Crystal  Symmetry  Functional  Result  measured
monoclinic SbAs2Se6  C2/c, #15  r2SCAN  volumetric mass density 5.19 g/cm³; energy relative to competing phases 122 meV atom⁻¹; cohesive energy per atom 2.64 eV/atom; total DOS at the Fermi energy 0.32 per eV per atom  -
rhombohedral Zr4C3N  R-3m, #166  PBEsol  volumetric mass density 6.88 g/cm³; energy relative to competing phases 10 meV atom⁻¹; total DOS at the Fermi energy 0.16 per eV per atom  -
monoclinic Nb2Se2S  P21/m, #11  r2SCAN+D4  volumetric mass density 6.36 g/cm³; energy relative to competing phases 34 meV atom⁻¹; total DOS at the Fermi energy 0.37 per eV per atom  -
orthorhombic PtGeSe  Pca21, #29  r2SCAN+rVV10  volumetric mass density 10.45 g/cm³; energy relative to competing phases -201 meV atom⁻¹; cohesive energy per atom 4.92 eV/atom  density 10.57 g/cm³ (X-ray density)
NdIrBr  R-3m  rev-vdW-DF2  volumetric mass density 8.21 g/cm³; energy relative to competing phases 17 meV atom⁻¹; total DOS at the Fermi energy 0.31 per eV per atom  -
hexagonal KGeSb  P63mc, #186  r2SCAN  volumetric mass density 4.02 g/cm³; energy relative to competing phases 49 meV atom⁻¹; cohesive energy per atom 2.76 eV/atom  -
Te4O9  R-3  r2SCAN+rVV10  volumetric mass density 5.98 g/cm³; energy relative to competing phases -6 meV atom⁻¹; cohesive energy per atom 3.84 eV/atom  density 5.9 g/cm³ (single crystal)
VMo5  Cmmm  r2SCAN  volumetric mass density 9.65 g/cm³; energy relative to competing phases -2 meV atom⁻¹; cohesive energy per atom 5.55 eV/atom; total DOS at the Fermi energy 0.48 per eV per atom  -
triclinic Ta11O2  P1, #1  r2SCAN  volumetric mass density 16.05 g/cm³; energy relative to competing phases 67 meV atom⁻¹; cohesive energy per atom 7.78 eV/atom; total DOS at the Fermi energy 0.60 per eV per atom  -
orthorhombic Mo9Se11  Cmcm, #63  r2SCAN  volumetric mass density 6.45 g/cm³; energy relative to competing phases 60 meV atom⁻¹; cohesive energy per atom 4.48 eV/atom; total DOS at the Fermi energy 0.55 per eV per atom  -
orthorhombic BaMg5Ga2  Immm, #71  r2SCAN  volumetric mass density 3.30 g/cm³; energy relative to competing phases -18 meV atom⁻¹; cohesive energy per atom 2.30 eV/atom; total DOS at the Fermi energy 0.40 per eV per atom  -
monoclinic ZrTa11Si24  C2, #5  r2SCAN  volumetric mass density 8.73 g/cm³; energy relative to competing phases 14 meV atom⁻¹; cohesive energy per atom 6.16 eV/atom; total DOS at the Fermi energy 0.33 per eV per atom  -
Ti3Te2  I4/mmm  r2SCAN+rVV10  volumetric mass density 6.01 g/cm³; cohesive energy per atom 4.59 eV/atom; total DOS at the Fermi energy 0.682 per eV per atom  -
VNi2Pt  I4/mmm  r2SCAN  volumetric mass density 12.32 g/cm³; cohesive energy per atom 5.25 eV/atom; total DOS at the Fermi energy 0.659 per eV per atom  -
hexagonal AcCu3  P63/mmc, #194  r2SCAN  volumetric mass density 8.57 g/cm³; energy relative to competing phases 84 meV atom⁻¹; cohesive energy per atom 3.86 eV/atom; total DOS at the Fermi energy 0.67 per eV per atom  -
tetragonal Ni5Rh4  I4/mmm, #139  r2SCAN  volumetric mass density 10.63 g/cm³; energy relative to competing phases 29 meV atom⁻¹; cohesive energy per atom 4.98 eV/atom; total DOS at the Fermi energy 0.90 per eV per atom  -
hexagonal BiZr4Te3  P-6m2, #187  r2SCAN+D4  volumetric mass density 8.12 g/cm³; energy relative to competing phases 94 meV atom⁻¹; total DOS at the Fermi energy 0.46 per eV per atom  -
Hf2Sn  I4/mcm  r2SCAN  volumetric mass density 11.92 g/cm³; energy relative to competing phases 50 meV atom⁻¹; cohesive energy per atom 5.66 eV/atom; total DOS at the Fermi energy 0.36 per eV per atom  -
rhombohedral La2NBr2  R-3m, #166  r2SCAN+rVV10  volumetric mass density 5.72 g/cm³; energy relative to competing phases 117 meV atom⁻¹; cohesive energy per atom 5.17 eV/atom; total DOS at the Fermi energy 0.38 per eV per atom  -
tetragonal indium(II) telluride  -  r2SCAN+rVV10  volumetric mass density 6.28 g/cm³; energy relative to competing phases 67 meV atom⁻¹; cohesive energy per atom 2.95 eV/atom; total DOS at the Fermi energy 0.02 per eV per atom  density 6.29 g/cm³ (tetragonal)
orthorhombic TiNi2Cu  Pmmn, #59  r2SCAN  volumetric mass density 8.00 g/cm³; energy relative to competing phases 21 meV atom⁻¹; total DOS at the Fermi energy 0.51 per eV per atom  -
orthorhombic ordered Mg0.25Cd0.5Zn0.25O  Imma, #74  r2SCAN+rVV10  volumetric mass density 7.05 g/cm³; energy relative to competing phases 70 meV atom⁻¹; cohesive energy per atom 3.95 eV/atom  -
TaNiB  Cmcm  r2SCAN  volumetric mass density 12.63 g/cm³; energy relative to competing phases 31 meV atom⁻¹; cohesive energy per atom 6.91 eV/atom; total DOS at the Fermi energy 0.33 per eV per atom  -
chalcopyrite AISe  I-42d, #122  r2SCAN+rVV10  volumetric mass density 5.72 g/cm³; energy relative to competing phases -19 meV atom⁻¹; cohesive energy per atom 3.29 eV/atom  density 5.81 g/cm³ (chalcopyrite, X-ray), cohesive energy 3.122 eV per atom (mass spectrometry)
monoclinic ordered LiTe0.5S1.5  P21/c, #14  r2SCAN  volumetric mass density 3.19 g/cm³; energy relative to competing phases -44 meV atom⁻¹; cohesive energy per atom 3.17 eV/atom  -
orthorhombic Ti4SiC2  Cmcm, #63  r2SCAN+rVV10  volumetric mass density 4.58 g/cm³; energy relative to competing phases 48 meV atom⁻¹; cohesive energy per atom 6.60 eV/atom; total DOS at the Fermi energy 0.43 per eV per atom  -
rhombohedral Bi2Sb2Te3  R-3m, #166  r2SCAN+rVV10  volumetric mass density 7.42 g/cm³; energy relative to competing phases 95 meV atom⁻¹; cohesive energy per atom 2.70 eV/atom; total DOS at the Fermi energy 0.04 per eV per atom  -
monoclinic dichromium pentafluoride  C2/c, #15  r2SCAN+U  volumetric mass density 3.70 g/cm³; energy relative to competing phases 10 meV atom⁻¹  -
rhombohedral Ti3PtN  R-3c, #167  r2SCAN  volumetric mass density 8.60 g/cm³; energy relative to competing phases -46 meV atom⁻¹; cohesive energy per atom 6.26 eV/atom; total DOS at the Fermi energy 0.54 per eV per atom  -
Sc4SnTe3  I4/mmm  r2SCAN+rVV10  volumetric mass density 5.61 g/cm³; energy relative to competing phases 39 meV atom⁻¹; cohesive energy per atom 4.67 eV/atom; total DOS at the Fermi energy 0.50 per eV per atom  -
tetragonal PrCdAsO  P4/nmm, #129  HSE06+D3  volumetric mass density 7.36 g/cm³; energy relative to competing phases -73 meV atom⁻¹  -
Mo6Fe7 μ phase  -  r2SCAN  volumetric mass density 9.29 g/cm³; energy relative to competing phases 129 meV atom⁻¹; cohesive energy per atom 4.98 eV/atom; total DOS at the Fermi energy 0.95 per eV per atom  -